{"formula": "NiHg4", "sg": "Im-3m, cubic", "xc": "HSE06 hybrid DFT", "density of states within about 0.4 eV of the Fermi level [states/eV per atom]": 0.231}
{"formula": "Sc2RhGa8", "sg": "Cmmm, orthorhombic", "xc": "GGA-PBEsol", "density of states within about 0.4 eV of the Fermi level [states/eV per atom]": 0.330}
{"formula": "Fe2RhAu", "sg": "P4/mmm", "case": "Ga substituting for Au, 1 in 8", "xc": "GGA-PBEsol", "density of states within about 0.4 eV of the Fermi level [states/eV per atom]": 0.815, "spin polarisation near the Fermi level [%]": -32.11, "net spin moment of the cell [μB]": 51.5, "largest spin moment on one atom [μB]": 2.904}
{"formula": "InAu2Sb", "sg": "P-6m2", "case": "neutral In-on-Sb antisite, 32-atom cell", "xc": "WC", "density of states within about 0.4 eV of the Fermi level [states/eV per atom]": 0.322}
{"formula": "Sc4Ga3Ge", "sg": "Pmm2", "xc": "HSE06 hybrid DFT", "density of states within about 0.4 eV of the Fermi level [states/eV per atom]": 0.543}
{"formula": "La2Ir4AsP3", "sg": "P-4m2, tetragonal", "case": "As-site Pb (PbAs), substitution level 1/4", "xc": "r2SCAN meta-GGA", "density of states within about 0.4 eV of the Fermi level [states/eV per atom]": 0.469}
{"formula": "Ca3Hf2TaN6", "sg": "C2/m, monoclinic", "xc": "r2SCAN meta-GGA", "density of states within about 0.4 eV of the Fermi level [states/eV per atom]": 0.152}
{"formula": "Ca2Pd2Cu", "sg": "Immm", "case": "neutral Pd-on-Cu antisite, 30-atom cell", "xc": "optB88-vdW", "density of states within about 0.4 eV of the Fermi level [states/eV per atom]": 0.379}
{"formula": "PdCu6Zn", "sg": "P-6m2, hexagonal", "case": "Pd-site Cd (CdPd), substitution level 1/6", "xc": "GGA-PBEsol", "density of states within about 0.4 eV of the Fermi level [states/eV per atom]": 0.328}
{"formula": "Pd3Cu3In2", "sg": "Pmmm", "case": "Pb substituting for In, 1 in 8", "xc": "HSE06 hybrid DFT", "density of states within about 0.4 eV of the Fermi level [states/eV per atom]": 0.277}
{"formula": "PtPd2Tl", "sg": "P4/mmm, tetragonal", "xc": "r2SCAN meta-GGA", "density of states within about 0.4 eV of the Fermi level [states/eV per atom]": 0.765}
{"formula": "Ta3Ru", "sg": "Pm-3n", "case": "Mn substituting for Ru, 1 in 8", "xc": "AM05", "density of states within about 0.4 eV of the Fermi level [states/eV per atom]": 0.671}
{"formula": "CuIn4MnSe8", "sg": "R3m", "case": "neutral In vacancy (4-fold site), 28-atom cell", "xc": "DFT-LDA", "density of states within about 0.4 eV of the Fermi level [states/eV per atom]": 0.484, "spin polarisation near the Fermi level [%]": 12.02, "net spin moment of the cell [μB]": 6.031, "largest spin moment on one atom [μB]": 3.276}
{"formula": "HfTiSe3Te", "sg": "P2_1/m, monoclinic", "xc": "HSE06+D3(BJ)", "density of states within about 0.4 eV of the Fermi level [states/eV per atom]": 0.202}
{"formula": "Lu5Si3O", "sg": "Fmmm, orthorhombic", "case": "neutral Lu vacancy (VLu) (17-fold site), 36 atoms per supercell", "xc": "r2SCAN meta-GGA", "density of states within about 0.4 eV of the Fermi level [states/eV per atom]": 0.419}
{"formula": "Co2PtNi", "sg": "I4/mmm, tetragonal", "xc": "GGA-PBEsol", "density of states within about 0.4 eV of the Fermi level [states/eV per atom]": 1.162, "spin polarisation near the Fermi level [%]": -62.37, "largest spin moment on one atom [μB]": 1.783}
{"formula": "Ba3Ir4In4", "sg": "I-42m, tetragonal", "xc": "MS0", "density of states within about 0.4 eV of the Fermi level [states/eV per atom]": 0.692}
{"formula": "TiAuAl", "sg": "I4mm, tetragonal", "case": "Al-site Si (SiAl), substitution level 1/9", "xc": "HSE06 hybrid DFT", "density of states within about 0.4 eV of the Fermi level [states/eV per atom]": 0.358}
{"formula": "Ge8Si5C3", "sg": "Cm, monoclinic", "case": "neutral Ge-on-C antisite defect (GeC) (site 1 of 3), 48 atoms per supercell", "xc": "GFN1-xTB (tight binding)", "density of states within about 0.4 eV of the Fermi level [states/eV per atom]": 0.158}
{"formula": "Zr4AuSnC2", "sg": "P-6m2, hexagonal", "case": "Au-site Pd (PdAu), substitution level 1/4", "xc": "HSE06 hybrid DFT", "density of states within about 0.4 eV of the Fermi level [states/eV per atom]": 0.431}
{"formula": "HfZrNb2N4", "sg": "C2/m, monoclinic", "case": "N-site F (FN) (next to 2 Hf, 3 Nb and 1 Zr), 6.25% F-doped", "xc": "r2SCAN+D3(BJ)+SOC", "density of states within about 0.4 eV of the Fermi level [states/eV per atom]": 0.268}
{"formula": "Au2Ag3In2", "sg": "C2/m, monoclinic", "xc": "r2SCAN meta-GGA", "density of states within about 0.4 eV of the Fermi level [states/eV per atom]": 0.262}
{"formula": "PdAuBi4", "sg": "P21/c", "xc": "r2SCAN+SOC", "density of states within about 0.4 eV of the Fermi level [states/eV per atom]": 0.447}
{"formula": "NbWS3Se", "case": "Se-site Bi (BiSe) in a sheet, substitution level 1/6", "xc": "HSEsol+SOC", "density of states within about 0.4 eV of the Fermi level [states/eV per atom]": 0.270}